According to rev-vdW-DF2, LuSeCl (Pmmn) (remark: doubtful) has a mean electron mass of 0.54 electron masses. According to DFT (PBEsol), ZrIn3 (I4/mmm) has a bulk modulus of 88 GPa. According to DFT-LDA, IrAgCu<sub>2</sub>Co<sub>4</sub> (P3m1) has a density of states within about 0.2 eV of the Fermi level of 0.891 states/eV per atom, a spin polarisation near the Fermi level of -55.81 % and a largest spin moment on one atom of 1.753 μB. At the GLLB-SC level, Mg2SnSiAs4 (I-4) shows a hole mass (harmonic mean over directions) of 0.372 m_e.